Ba2Zn4Ge3Bi (P-4m2) was studied in r2SCAN, where its principal component of the electric field gradient at the barium site equals 3.78 ×10²¹ V/m², its electric field gradient asymmetry η at the barium nucleus equals 0.40, its Ba quadrupolar coupling constant CQ (absolute value) equals 21.6 MHz, its highest pure quadrupole resonance frequency of barium equals 11.1 MHz, its principal component of the electric field gradient at the bismuth site equals -58.0 ×10²¹ V/m² and its electric field gradient asymmetry η at the bismuth nucleus equals 0.00.
Y2Ni3Si (R-3m) was studied in r2SCAN, where its ΔHf equals -0.5 eV per atom.
Within r2SCAN, Ti5Zn3 (P4/mmm) is found to have a bulk modulus K of 120 GPa.
VWFe4 (P-3m1) was studied in r2SCAN, where its volume equals 13 A^3/atom.
Within r2SCAN, Y4Pt2Zn5 (P2/m) is found to have a PDOS(EF) of yttrium 4d orbitals per eV per atom of Y of 0.97, a PDOS(EF) of platinum 5d orbitals per eV per atom of Pt of 0.16 and a PDOS(EF) of zinc 3d orbitals per eV per atom of Zn of 0.009.
Pb5Ga3F19 (I4cm) was studied in r2SCAN shifted to the HSE06 gap, where its refractive index extrapolated to infinite wavelength equals 1.68, its ε∞ equals 2.83, its real part of the complex refractive index at 589 nm equals 1.70, its double refraction at long wavelengths equals 0.020, its Δn(589 nm) equals 0.021 and its Abbe number Vd equals 47.
Within r2SCAN, UFeGeN (P4/nmm) is found to have a real dielectric function ε1(633 nm) of 6.3 and an imaginary relative permittivity (2nk) at 633 nm of 15.
Mg2InGa8 (P4/mmm) was studied in r2SCAN, where its Im ε_inter at ħω = 3 eV equals 8.7 and its Im ε_inter at ħω = 5 eV equals 1.9.
Ba2YCoO5 (P2_1) was studied in r2SCAN+U, where its electron effective mass m* equals 26.00 mₑ.
Within r2SCAN, Ra5HO4 (C2/m) is found to have a Bader volume averaged over Ra sites of 30.4 Å3, a Bader volume averaged over O sites of 17.7 Å3 and a Bader volume averaged over H sites of 13.9 Å3.
LaSn (Cmcm) was studied in r2SCAN, where its principal component of the electric field gradient at the tin site equals -16.8 ×10²¹ V/m² and its electric field gradient asymmetry η at the tin nucleus equals 0.33.
Within r2SCAN+rVV10, AuPSe (Pca2_1) is found to have a Bader volume averaged over Au sites of 22.1 Å3, a Bader volume averaged over P sites of 20.0 Å3 and a Bader volume averaged over Se sites of 24.1 Å3.
NiGa (P6/mmm) was studied in r2SCAN, where its Bader volume averaged over Ni sites equals 12.5 Å3 and its Bader volume averaged over Ga sites equals 15.2 Å3.
K2Pd(NO3)4 (P21/c) was studied in r2SCAN + SOC, where its valence-band spin-splitting energy equals 0.00 meV, its α (VB spin splitting) equals 0.00 eV Å, its spin-splitting energy ΔE (CB) equals 0.00 meV and its conduction-band spin-splitting coefficient α equals 0.00 eV Å.
Within r2SCAN, Sc4RhPd3 (P4/mmm) is found to have a Bader volume averaged over Sc sites of 10.7 Å3, a Bader volume averaged over Rh sites of 24.2 Å3 and a Bader volume averaged over Pd sites of 24.4 Å3.
Hg (R-3m) was studied in r2SCAN, where its first-neighbor distance r(Hg–Hg) equals 3.03 angstrom.
Within r2SCAN, CaMgAu2Ga (I-4m2) is found to have a Mg quadrupolar coupling constant CQ (absolute value) of 0.567 MHz, a highest pure quadrupole resonance frequency of magnesium of 0.170 MHz, a principal component of the electric field gradient at the gallium site of -1.02 ×10²¹ V/m², an electric field gradient asymmetry η at the gallium nucleus of 0.00, a Ga quadrupolar coupling constant CQ (absolute value) of 4.23 MHz and a highest pure quadrupole resonance frequency of gallium of 2.11 MHz.
ZnMnTeSe (R3m) was studied in r2SCAN+rVV10, where its largest spin magnetic moment in an atom-centered sphere equals 4.28 μB.
Within r2SCAN+rVV10, Bi3MnSe6 (P2_1/m) is found to have a 6s-projected electron count per Bi site in the occupied bands of 1.9, a mean energy of the filled bismuth 6s states measured from the Fermi level of -10.78 eV, a 6p-projected electron count per Bi site in the occupied bands of 2.3, a 3d-projected electron count per Mn site in the occupied bands of 5.3, a mean energy of the filled manganese 3d states measured from the Fermi level of -3.41 eV and a 4p-projected electron count per Se site in the occupied bands of 4.6.
HoAgSn (P63mc) was studied in r2SCAN, where its average interband ε₂ between 800 and 2500 nm equals 12.
NaLiNb2Te4 (P-3m1) was studied in HSE06, where its calculated band gap equals 0.8 eV.
Tl3SmSb2Se6 (C2/m) was studied in HSE06 (remark: 4f levels left out), where its calculated minimum direct energy gap equals 1.33 eV, its calculated band gap including spin-orbit coupling equals 0.96 eV and its calculated SOC-corrected minimum direct gap equals 1.19 eV.
SrIr2Ga9 (P6/mmm) was studied in r2SCAN, where its reflectivity at 450 nm equals 58 %, its reflectivity at 550 nm equals 59 %, its reflectivity at 633 nm equals 60 % and its reflectivity at 650 nm equals 60 %.
SrAg5Ga2 (Immm) was studied in r2SCAN, where its Im ε_inter at ħω = 0.5 eV equals 76, its Im ε_inter at ħω = 0.75 eV equals 40, its Im ε_inter at ħω = 1 eV equals 34, its Im ε_inter at ħω = 1.25 eV equals 30, its Im ε_inter at ħω = 1.5 eV equals 20 and its Im ε_inter at ħω = 2 eV equals 12.
Within r2SCAN, YZr3F15 (P-1) is found to have a 4d-projected electron count per Y site in the occupied bands of 0.9, a normalized first moment of the occupied Y 4d projected density of states about the VBM of -2.57 eV, a 4d-projected electron count per Zr site in the occupied bands of 1.4, a normalized first moment of the occupied Zr 4d projected density of states about the VBM of -3.04 eV, a 2p-projected electron count per F site in the occupied bands of 5.5 and a normalized first moment of the occupied F 2p projected density of states about the VBM of -1.74 eV.
Within r2SCAN, BaSr2Ga2Ge2 (Immm) is found to have a PDOS(EF) of barium 5d orbitals per eV per atom of Ba of 0.51, a PDOS(EF) of strontium 4d orbitals per eV per atom of Sr of 0.27, a PDOS(EF) of gallium 4s orbitals per eV per atom of Ga of 0.033, a PDOS(EF) of gallium 4p orbitals per eV per atom of Ga of 0.20, a PDOS(EF) of germanium 4s orbitals per eV per atom of Ge of 0.002 and a PDOS(EF) of germanium 4p orbitals per eV per atom of Ge of 0.15.
Within r2SCAN+rVV10, C6H14AgClN2O4 (P2_1/m) is found to have an electron effective mass m* of 1.50 mₑ.
CrRh2Pt3 (Fddd) was studied in r2SCAN, where its principal component of the electric field gradient at the rhodium site equals 1.96 ×10²¹ V/m² and its electric field gradient asymmetry η at the rhodium nucleus equals 0.36.
LaPd6Zn (P4/mmm) was studied in r2SCAN, where its average interband ε₂ between 800 and 2500 nm equals 33.
Ba11InAs9 (Iba2) was studied in r2SCAN+rVV10, where its ΔHf equals -1.3 eV per atom.
Within r2SCAN+rVV10, RbBaBr3 (Pnma) is found to have an electron mass parallel to the b-axis of 0.57 mₑ, an electron mass parallel to the a-axis of 0.66 mₑ and an effective mass of electrons along the crystallographic c axis of 0.86 mₑ.
alpha-MgSO4 was studied in r2SCAN, where its Bader volume averaged over Mg sites equals 4.8 Å3, its Bader volume averaged over S sites equals 3.4 Å3 and its Bader volume averaged over O sites equals 14.5 Å3.